At the HSE06 level, YNbO<sub>4</sub> (Cmc2<sub>1</sub>) shows a CBM effective mass of 1.42 m_0.

According to HSE06, BaZnO<sub>2</sub> (P3<sub>1</sub>21) (-3% uniaxial strain along [1-100]) (remark: without LO-TO splitting) has a top zone-centre optical mode of 644 cm-1.

According to PET-OMAD-S (machine-learned potential), GaAl<sub>2</sub>BP<sub>4</sub> (P3m1) has a V/N of 18.1 Å^3/atom.

At the r2SCAN+SOC level, Ti3Pt2Ga (P4/mmm) shows a V/N of 15.3 Å^3/atom.

According to SCAN+rVV10, Ti<sub>3</sub>MoS<sub>2</sub>Se<sub>6</sub> (Pmm2) (remark: doubtful: it includes the strain energy of another functional's geometry) has a ΔH<sub>f</sub> of -1.05 eV per atom.

According to r2SCAN, Rb<sub>3</sub>NaLiI<sub>5</sub> (Imm2) has a highest phonon frequency at q = 0 for the cell used in the calculation of 270.1 cm-1 and an energy of mixing ΔE<sub>mix</sub> (reference states: Rb<sub>3</sub>Li<sub>2</sub>I<sub>5</sub> and Rb<sub>3</sub>Na<sub>2</sub>I<sub>5</sub>, both in space group Immm) of 5.510 meV/atom.

At the r2SCAN+D3(BJ)-ATM level, Cs<sub>2</sub>KRbTe<sub>2</sub> (P-4m2) shows an ε<sub>∞</sub> (isotropic average) of 3.284, a mean long-wavelength refractive index of 1.812 and a birefringence n<sub>∥</sub> − n<sub>⊥</sub> relative to the optic axis of 0.000.

According to HSE06, Rb<sub>4</sub>AuBr<sub>3</sub> (Cmmm) has a computed electronic band gap of 4.02 eV.

According to HSE06, TlMgScCl<sub>6</sub> (P312) has a computed electronic band gap of 4.93 eV.

At the HISS level, Au<sub>2</sub>Cu<sub>2</sub>TiS<sub>4</sub> (I-42m) (on the lattice of Ag2Cu2TiS4) shows a computed smallest direct gap of 2.653 eV.

At the HSEsol level, Mg<sub>2</sub>Ta<sub>2</sub>O<sub>7</sub> (C2/m) shows a computed electronic band gap of 5.59 eV.

According to rSCAN, HfTi<sub>3</sub>C<sub>4</sub> (Pm-3m) has a ΔH<sub>f</sub> of -1.02 eV per atom.

At the PBEsol+DMFT level, Ti2Ru2C3 (C2/m) shows a largest long-lived d-shell local moment in the paramagnetic state of 0.119 Bohr magnetons, a largest instantaneous d-shell moment m<sub>inst</sub> of 1.549 Bohr magnetons and a QP mass enhancement of 1.122.

According to SOGGA, HgMg<sub>4</sub>STe<sub>4</sub> (R3m) has a V/N of 31.0 Å^3/atom.

At the HSE06 level, Ti<sub>2</sub>WNi (Fm-3m) (+1% uniaxial strain along [001]) (remark: without LO-TO splitting) shows a top zone-centre optical mode of 284 cm-1.

According to MACE-MPA-0 (machine-learned potential), YP5 (P21/m) (+1.6% uniaxial strain along [010], other dimensions held) has a minimum optical phonon frequency ω<sub>min</sub> at the Γ point (imaginary modes negative) of 88.66 cm-1.

According to HSE06, HfRh2Pt (P4/mmm) (on the lattice of HfRh2Ni) has a minimum optical phonon frequency ω<sub>min</sub> at the Γ point (imaginary modes negative) of 148.0 cm-1.

At the PBEsol level, CdBe<sub>2</sub>STe<sub>2</sub> (C222) shows a minimum optical phonon frequency ω<sub>min</sub> at the Γ point (imaginary modes negative) of 26.36 cm-1.

According to MS-PBEl, Cu<sub>2</sub>ZrP<sub>2</sub> (P-3m1) (+4.5% uniaxial strain along [0001]) has a V/N of 15.7 Å^3/atom.

At the rVV10 level, AuNCO (Cmcm) shows a ΔH<sub>f</sub> of 0.30 eV per atom.

According to r2SCAN+rVV10, TiMnTe4 (P-3m1) (at 2 GPa) has a magnetic moment per atom of 0.51 μB per atom.

At the PET-OMAD-S (machine-learned potential) level, ZnIn<sub>4</sub>N<sub>4</sub>S (R3m) (-2% biaxial strain in the (0001) plane) shows a strain energy of 9.819 meV/atom and an avg. in-plane stress (+ = tension) of -4.933 GPa.

At the PBEsol level, Y<sub>2</sub>ScGaN<sub>4</sub> (R3m) shows a static ε<sub>r</sub> of 59.0.

According to SCAN, Ru<sub>3</sub>Al<sub>2</sub>Sn (P-3m1) (on the lattice of Fe3Al2Sn) has a computed electronic band gap of 0.00 eV.

According to PBEsol, Na<sub>2</sub>Li<sub>2</sub>SnO<sub>4</sub> (C2/m) has a ΔH<sub>f</sub> of -1.79 eV per atom.

According to PET-OMat-S (machine-learned potential), HgIn<sub>2</sub>SeTe<sub>3</sub> (P1) has a minimum optical phonon frequency ω<sub>min</sub> at the Γ point (imaginary modes negative) of 36.47 cm-1.

At the r2SCAN level, Sr<sub>2</sub>SiO<sub>4</sub> (I4/mmm) shows a computed smallest direct gap of 5.142 eV.

At the r2SCAN level, V2Rh3 (Immm) (at 12 GPa) shows a computed electronic band gap of 0.00 eV.

According to HSE06, Pb<sub>5</sub>Ge<sub>2</sub>Si<sub>3</sub> (Imm2) (on the lattice of Sn5Ge2Si3) has a density of electronic states g(E) within roughly 0.2 eV on either side of the Fermi level of 0.162 states/eV per atom.

According to r2SCAN+SOC, YAu<sub>2</sub>Sn (I4/mmm) has a computed electronic band gap of 0.00 eV.

According to HSE06, PtSnSe (Pca21) has a computed smallest direct gap of 0.902 eV.

At the SevenNet-0 (machine-learned potential) level, IrRh2Zn (I4/mmm) (remark: doubtful: it relaxed to a cell whose proportions differ from the given one's by over 8%) shows an elastic stiffness constant C<sub>44</sub> of 101.5 GPa, a Voigt-Reuss-Hill Poisson ratio ν<sub>VRH</sub> of 0.429, a polycrystalline P-wave velocity of 4.550 km/s, a polycrystalline shear wave velocity of 1.605 km/s and an elastic Debye temperature θ<sub>D</sub> of 223.9 K.